DFT results

1. bixbyite In2O3, complex of a nitrogen-for-oxygen substitution and a vacancy on the indium sublattice, charge 0, spin 1, on the In site with 6 O at a mean 2.19 Å, about C1 symmetry, nucleus: In with 5 O at 2.10 to 2.20 Å and 1 N at 2.54 Å, 2.54 Å from the atom with the most spin: r²SCAN on HSE06 geometries (remark: the isotropic part lacks core polarization) isotropic ¹¹⁵In hyperfine coupling a 49.6 MHz, axial ¹¹⁵In hyperfine coupling b (A∥ = a + 2b) 8.67 MHz